Simulation summary

| Crystal | System | Method | Remark | Nuclear quadrupole coupling constant C_Q of ⁶⁷Zn [MHz] |
|---|---|---|---|---|
| low-density non-crystalline InGaZnO₄ (mass density 5.53 g/cm³) | Zn atom (bonded to 5 O at 1.91 to 2.41 Å), quenched sample no. 1, free of defects | r2SCAN with semicore states | such values missed their lab check; a learned potential made the glass | -19.2 |